Q: What does ωB97X-D3(BJ) give for gaseous Ir(C5Me5)⁻ (quartet, anion of: (pentamethylcyclopentadienyl)iridium)?
A: The Hirshfeld charge on the Ir atom is -0.40 e, the Hirshfeld charge on the pentamethylcyclopentadienyl ligand is -0.59 e, the Hirshfeld spin population on the Ir atom is 2.48 and the Hirshfeld spin population on the pentamethylcyclopentadienyl ligand is 0.51.

Q: What does r2SCAN+rVV10 give for a substrate-free Hf0.5Zr0.5O2 film with a thickness of 8 cation layers, cut parallel to the (101) plane of the polar Pca21 crystal (spontaneous polarization along c, Hf/Zr/Hf/Zr plane sequence, top and bottom surfaces each with 5 H2O added per 37 Å²) (remark: not checked against measurements)?
A: The change from the bulk in the spacing between cation layers 7 and 8 (counted from the polarization's positive face) is 1.2 %.

Task: estimate the HSE06 on r2SCAN geometries result for an O atom (bonded to 1 Ga and 2 Zn at 1.82 to 1.94 Å) in a-Ga-Zn-O (cation ratio Ga:Zn = 2:1) (non-defective cell, melt-quench realization 1) (remark: such values missed their lab check; a learned potential made the glass).
Answer: quadrupole coupling C_Q of ¹⁷O 4.61 MHz

Task: estimate the PBEsol on HSE06 geometries result for an O vacancy (charge 0; 3.1 Å into the amorphous SiO2 from the interface; nearest its centre are Si at 1.4 Å, Si at 1.4 Å and O at 2.3 Å) in a stack of SiO2/Si(001) (remark: atoms' shifts narrowly missed their lab check; one small model of the interface).
Answer: initial-state Si 2p binding-energy shift caused by the defect (mean over 2 atoms 1.4 Å from the defect's centre) -0.15 eV, initial-state O 1s binding-energy shift caused by the defect (one atom 2.3 Å from the defect's centre) 0.09 eV, initial-state O 1s binding-energy shift caused by the defect (one atom 2.4 Å from the defect's centre) 0.09 eV, initial-state O 1s binding-energy shift caused by the defect (one atom 2.5 Å from the defect's centre) 0.05 eV, initial-state O 1s binding-energy shift caused by the defect (one atom 2.6 Å from the defect's centre, the lower in value of 2 sorts there) -0.07 eV and initial-state O 1s binding-energy shift caused by the defect (one atom 2.6 Å from the defect's centre, the higher in value of 2 sorts there) -0.01 eV

Task: estimate the r²SCAN result for the H interstitial complexed with a substitutional N impurity at the Se site in 2H-tungsten(IV) selenide (2H polytype, at the measured lattice, charge 0, C3v symmetry, local vibrational mode: the 3rd highest of 5).
Answer: share of the mode's kinetic energy (on the defect's N) 0.88, share of the mode's kinetic energy (on the defect's H) 0.07 and angle of the motion from the c axis (for the defect's N) 0 degrees

Task: estimate the HSE06 on r2SCAN geometries result for an In atom (neighbours O at 2.06, 2.14, 2.16, 2.18 and 2.25 Å; nearest metal Zn at 3.04 Å; 5.19 Å from the defect) at an O vacancy holding one H (charge 0; as H on metal; the missing O was bonded to 1 Ga and 3 Zn; nearest metals Zn at 1.6 Å, Zn at 1.7 Å, Zn at 1.8 Å, Zn at 3.5 Å and Zn at 3.5 Å) in amorphous In-Ga-Zn oxide (In:Ga:Zn = 1:3:6) (remark: not checked against measurements; a learned potential made the glass; this method's Ga and In couplings were 30 to 70% too small in two measured radicals; the isotropic part lacks core polarization; this form is never the stable one in HSE06).
Answer: isotropic ¹¹⁵In hyperfine coupling 36.8 MHz, principal ¹¹⁵In hyperfine value (smallest in size) 34.8 MHz, principal ¹¹⁵In hyperfine value (middle in size) 35.2 MHz and principal ¹¹⁵In hyperfine value (largest in size) 40.5 MHz

Q: What does r2SCAN + T-matrix and Boltzmann transport give for a substitutional Zr impurity at the Al site in zinc blende aluminium arsenide (+1 charge state, 1 × 10²⁰ defects per cm³, excluding phonon scattering by free carriers) (remark: this method missed its lab check on dopants that give free carriers; the defect's scattering is probably a little low)?
A: The lattice thermal conductivity at 300 K (free paths limited by boundaries to 20 nm) is 6.81 W/(m K), the lattice thermal conductivity at 300 K (free paths limited by boundaries to 100 nm) is 13.5 W/(m K) and the lattice thermal conductivity at 300 K (free paths limited by boundaries to 1000 nm) is 22.2 W/(m K).

Q: What does PBEsol give for a single Mo adatom on W(110) with Cr in a quarter of its top layer (remark: not checked against measurements; the added element's arrangement is assumed)?
A: The hopping diffusion barrier in the easiest direction is 1.372 eV.

Task: estimate the r²SCAN result for an O atom (neighbours Zn at 2.06 Å (which has 4 O), In at 2.11 Å (6 O), In at 2.23 Å (6 O), In at 2.29 Å (6 O)) in amorphous InGaZnO4 (cooled at 3 K/ps) (defect-free, quenched sample 8) (remark: not checked against measurements; a learned potential made the glass).
Answer: initial-state O 1s binding-energy shift (relative to its element's mean in the defect-free film) -0.20 eV

Task: estimate the PBEsol ΔSCF on r2SCAN+rVV10 geometries result for a Hf atom (in Br3Hf; bonded to 3 Br, and to 3 O of the surface) of the adsorbed product of the step O-H* + HfBr4 → O-HfBr3* + HBr on hydroxylated (0001) surface of α-Al2O3 with a bridging OH density of 15.3 nm⁻² (adsorbate coverage of 0.73 per nm²) (remark: its lab check passed, but had no case like this; its calibration, in a metal, may not carry over; the product may have lower forms; less sure for a transition metal in a compound).
Answer: core-level Hf 4f7/2 binding energy (from the vacuum level of the adsorbate-free surface, calibrated to one measured line) 20.62 eV

Q: What does ωB97M-V//ωB97X-D3(BJ) give for the gas-phase dissociation Rh(Me-amd)(CO)2⁺ → Rh(Me-amd)(CO)⁺ + CO (Me-amd: N,N'-dimethylacetamidinato) (remark: not checked against measurements)?
A: The dissociation energy at 0 K is 1.69 eV.

Task: estimate the HSE06 (relaxed in HSE06) result for O interstitial in amorphous In-Zn-O (In:Zn = 5:1) (mean value over the sites) (remark: a learned potential made the glass; not checked against measurements, and a related check on crystals missed; the RPA puts such levels lower in energy).
Answer: transition level below conduction band (0/-2) 0.46 eV

Task: estimate the r2SCAN molecular dynamics result for one impact of a neutral 25 eV Ar atom on rearranged form of amorphous Si3N4 with NH2 and NH (incident along the normal, aimed at a point 0.1 Å from the highest Si atom, on a line that passes 0.60 Å from H 0.7 Å above the top and 0.66 Å from N at the top, slab at 0 K, depths below the host's highest atom, negative above it) (remark: one trajectory, not a mean; a learned potential made the glass).
Answer: distance from the projectile to its nearest atom (at 1.2 fs) 2.98 Å, distance from the projectile to its nearest atom (at 7.1 fs) 2.35 Å, distance from the projectile to its nearest atom (at 13 fs) 1.79 Å, distance from the projectile to its nearest atom (at 19 fs) 1.67 Å, distance from the projectile to its nearest atom (at 24.1 fs) 1.78 Å and distance from the projectile to its nearest atom (at 26.5 fs) 1.81 Å

Task: estimate the LAK on r2SCAN geometries result for an O atom (bonded to 3 In and 1 Zn at 2.04 to 2.28 Å) in a-In-Zn-O (cation ratio In:Zn = 1:1) (non-defective cell, melt-quench realization 3) (remark: such values missed their lab check; a learned potential made the glass).
Answer: quadrupole coupling C_Q of ¹⁷O -1.91 MHz

Q: What does a mean-field microkinetic model on RPBE//rev-vdW-DF2 (worse than guessing on published processes) give for thermal ALD of CuAl2 on Al-terminated θ-CuAl2(001) from Cu(P(CH3)3)Cp, then Al(CH3CH(CH2)CH3)3 (doses: 10 Pa for 2 s then 100 Pa for 10 s, with 5 s purges) (remark: this model missed its lab check; the precursor already loosens a ligand as it lands; the model has no sink for the precursor's carbon, so any that stays limits growth; saturation is unsure, as dense layers rebuild the surface; no growth of CuAl2; that may be false, as this functional puts deposition too far uphill; not yet steady)?
A: The net Al growth per cycle (100 °C) is -0.022 atoms/nm² and the net Cu growth per cycle (100 °C) is -0.047 atoms/nm².

Q: What does r2SCAN ΔSCF give for Zr on Si's site in 4H-SiC (P63mc) (4H polytype, charge 0, on the Si site with 4 C at 1.88 to 1.89 Å, atom: C with 3 Si at 1.84 to 1.85 Å and 1 Zr at 2.11 Å, 2.1 Å from the defect) (remark: such values missed their lab check)?
A: The core-level C 1s binding-energy shift (relative to the same site in the perfect crystal) is -0.66 eV, the core-level C 1s binding-energy shift (relative to the mean over C's sites in the perfect crystal) is -0.69 eV, the initial-state part of the C 1s shift (relative to the same site in the perfect crystal) is -0.55 eV and the final-state (screening) part of the C 1s shift (relative to the same site in the perfect crystal) is -0.11 eV.